First-principles data

hybrid DFT (HSE06) run on Se5SnSr2Zn (Cmc21) finished: calculated band gap = 0.64 eV
r²SCAN+rVV10 run on BeGa2I4 (Cm) finished: mean Bader charge (Be) = 1.62 e, mean Bader charge (Ga) = 0.57 e, mean Bader charge (I) = -0.69 e
r²SCAN+rVV10 run on Au2BaBiSn (I-4m2) finished: interband ε2 (0.5 eV) = 96, interband ε2 (0.75 eV) = 56, interband ε2 (1 eV) = 30, interband ε2 (1.25 eV) = 19, interband ε2 (1.5 eV) = 15, interband ε2 (2 eV) = 7.7
DFT (r2SCAN) run on Au3BaIn2 (Cmcm) finished: mean Bader basin volume (Ba) = 28.5 Å³, mean Bader basin volume (Au) = 27.6 Å³, mean Bader basin volume (In) = 20.0 Å³
DFT (r2SCAN) run on NOP (P1) finished: volume = 12.5 Å³ per atom
r²SCAN+U run on Na2HgNiF6 (P21/c) finished: calculated least direct gap = 2.54 eV, calculated band gap with spin-orbit coupling = 2.48 eV
DFT (r2SCAN) run on α-Al2O3 (R-3c) finished: mean Bader charge (Al) = 2.59 e, mean Bader charge (O) = -1.73 e
r²SCAN+rVV10 run on As3AuTe4 (I4/mmm) finished: mean Bader basin volume (Au) = 23.3 Å³, mean Bader basin volume (As) = 21.9 Å³, mean Bader basin volume (Te) = 27.2 Å³
DFT (r2SCAN) run on HfRh2IrB (P4/mmm) finished: bulk modulus = 256 GPa
r²SCAN+rVV10 shifted to the HSE06 gap run on BaCl6CsTm (P-31c) finished: refractive index at 589 nm (across c) = 1.64, refractive index at 589 nm (along c) = 1.62
DFT (r2SCAN) run on In2MnTi6 (P-62m) finished: nearest neighbours (Ti–Mn) = 2.50 Å, nearest neighbours (Ti–In) = 2.93 Å
DFT (r2SCAN) run on C6CdCs2FeN6 (Fm-3m) finished: electron density of states mass = 9.8 m_e, effective density of conduction states at 300 K = 7.7e+20 per cm³, distance to the next conduction band = 0.00 eV, hole mass = 4.5 m_e, hole density of states mass = 15 m_e, effective density of valence states at 300 K = 1.4e+21 per cm³